Simulation summary

At the DFT-r2SCAN level, V₂CrGa [Ama2] shows a nearest neighbours (V–Cr) of 2.40 Å, a nearest neighbours (V–V) of 2.40 Å and a nearest neighbours (V–Ga) of 2.66 Å.